PBEsol predicts that InAg$_{3}$ (P-3m1) (+1.2% biaxial strain in the (0001) plane) (remark: without LO-TO splitting) has a maximum zone-center phonon frequency (no LO-TO splitting) of 168 cm^-1.